Calculated properties

YScN₂ (P4/mmm) was studied in PBEsol, where its bulk modulus equals 186 GPa.

Within PET-OMAD-S+D3(BJ) (machine-learned potential), CuAu-ordered InGaP₂ is found to have a shear modulus (Hill average) of 34.37 GPa, a Young's modulus (Hill average) of 89.71 GPa, an elastic constant C11 of 130.2 GPa, an elastic constant C12 of 37.37 GPa, an elastic constant C13 of 61.25 GPa and an elastic constant C33 of 110.6 GPa.

In₂GaAl₄P₇ (Imm2) ((001) plane strained biaxially by +0.5%) was studied in MACE-MPA-0 (machine-learned potential), where its energy relative to the unstrained cell equals 0.391 meV/atom and its mean in-plane stress, positive in tension equals 0.560 GPa.

Within PBEsol, tetragonal Sr₃Ru₂O₇ (-1.2% axial strain in the [001] direction) is found to have a mean transverse strain of 0.450 %.